Calculated properties

* (101) face of alpha-cristobalite SiO₂ carrying 4.9 hydroxyls per square nanometre as single silanols, C atom (in CHCoO2; bonded to H, 2 O and Co) of the adsorbed product of the step O-Co(C5H5)* + HCOOH → O-Co(O2CH)* + CpH (earlier: CoCp2 binds at O-H and loses Cp as CpH), surface coverage 0.61 nm⁻²: r²SCAN ΔSCF on r²SCAN+rVV10 geometries (remark: not checked against measurements; the product may have lower forms; less sure, as electrons probably drifted into a level that the hole pulls down) core-level C 1s binding-energy shift (relative to C bonded to H and 2 O in gaseous HCOOH) -1.34 eV, final-state (screening) part of the C 1s shift (relative to C bonded to H and 2 O in gaseous HCOOH) -1.65 eV
* clean m-HfO₂(001), C atom (bonded to 2 H, C and Zn, and to Hf of the surface) of intact adsorbed ZnEt2, surface coverage 0.95 nm⁻²: HSE06 ΔSCF on r²SCAN+rVV10 geometries (remark: not checked against measurements; the surface is metastable, as it has a lower form) core-level C 1s binding-energy shift (relative to C bonded to 2 H, C and Zn in gaseous ZnEt2) -0.06 eV
* ZrO₂(1̄11) (monoclinic, hydroxylated, bridging OH at 4.5 nm⁻²), C atom (bonded to 3 H and C; one of 2 alike) of intact adsorbed Hf(MeCp)2Me(OMe), surface coverage 0.75 nm⁻²: HSE06 ΔSCF on r²SCAN+rVV10 geometries (remark: not checked against measurements) core-level C 1s binding-energy shift (relative to C bonded to 3 H and C in gaseous Hf(MeCp)2Me(OMe)) -0.70 eV
* Ru(0001) with 1 ML of H in fcc sites, C atom (bonded to 3 H and C; one of 2 alike) of intact adsorbed SiH3(NEt2), surface coverage 0.99 nm⁻²: PBEsol ΔSCF on r²SCAN+rVV10 geometries (remark: not checked against measurements; the hole is probably overscreened in this small cell) core-level C 1s binding-energy shift (relative to C bonded to 3 H and C in gaseous SiH3(NEt2), after adding the adsorbate-free surface's work function) -0.67 eV